First-principles data

Task: estimate the PBEsol result for Sr2BiNbO6 (I4/m) (at 2.5 GPa).
Answer: relative change in volume ΔV/V0 -1.834 %

Q: What does PBE give for scheelite SrWO4 (at 2 GPa)?
A: The relative change in volume ΔV/V0 is -2.926 %.

Task: estimate the PBEsol result for HfAu2 (I4/mmm) (at 4 GPa).
Answer: relative change in volume ΔV/V0 -2.127 %

Q: What does r2SCAN give for Lu2ScAlO6 (I4/m) (at 8 GPa)?
A: The relative change in volume ΔV/V0 is -3.773 %.

Task: estimate the PBEsol result for PdPtTe2 (P-3m1) (at 3 GPa).
Answer: relative change in volume ΔV/V0 -2.308 %

Q: What does PBE give for Rb3Na2Br5 (I4/mmm) (at 4 GPa)?
A: The relative change in volume ΔV/V0 is -17.77 %.

Task: estimate the r2SCAN result for HfSiO4 (P-421m) (at 2.5 GPa).
Answer: relative change in volume ΔV/V0 -0.980 %

Q: What does PBE give for NaLaHf2O6 (P4/mmm) (at 3 GPa)?
A: The relative change in volume ΔV/V0 is -1.709 %.

Q: What does PBE give for LuTaO4 (P-4m2) (at 3 GPa)?
A: The relative change in volume ΔV/V0 is -1.668 %.

Task: estimate the PBEsol result for TaNbS5 (I4mm) (at 3 GPa).
Answer: relative change in volume ΔV/V0 -5.586 %

Q: What does PBE give for PtCdC2 (P4/nmm) (at 10 GPa)?
A: The relative change in volume ΔV/V0 is -7.108 %.

Task: estimate the r2SCAN result for La2PbHfO6 (R-3) (at 6 GPa).
Answer: relative change in volume ΔV/V0 -5.639 %

Q: What does rev-vdW-DF2 give for MoSeTe (P63mc) (at 2 GPa)?
A: The relative change in volume ΔV/V0 is -4.035 %.

Task: estimate the PBEsol result for MgNiTi2O6 (R3) (at 7.5 GPa).
Answer: relative change in volume ΔV/V0 -3.639 %

Task: estimate the rev-vdW-DF2 result for SnWSeTe3 (P3m1) (at 3 GPa).
Answer: relative change in volume ΔV/V0 -6.871 %

Q: What does PBE+D3(BJ) give for Sb4Al2P3As3 (P3m1) (at 2 GPa)?
A: The relative change in volume ΔV/V0 is -6.819 %.

Q: What does r2SCAN give for Al6NP3Sb2 (P3m1) (at 4.5 GPa)?
A: The relative change in volume ΔV/V0 is -5.282 %.

Q: What does PBE+D3(BJ) give for GeSiC2 (R3m) (at 3 GPa)?
A: The relative change in volume ΔV/V0 is -22.71 %.

Task: estimate the PBE result for SnSi4C5 (R3m) (at 3 GPa).
Answer: relative change in volume ΔV/V0 -1.535 %

Task: estimate the r2SCAN result for tetragonal PbTiO3 (P4mm) (at 16 GPa).
Answer: relative change in volume ΔV/V0 -12.43 %

Q: What does PBE give for Ta5Al2C3 (R-3m) (at 16 GPa)?
A: The relative change in volume ΔV/V0 is -6.319 %.

Q: What does PBE give for WMoO6 (P4/mmm) (at 2.5 GPa)?
A: The relative change in volume ΔV/V0 is -1.113 %.

Task: estimate the PBEsol result for La3Ag (P63/mmc) (at 2 GPa).
Answer: relative change in volume ΔV/V0 -4.172 %

Task: estimate the PBEsol result for Ga2Al2B3As7 (I-4m2) (at 2.5 GPa).
Answer: relative change in volume ΔV/V0 -2.553 %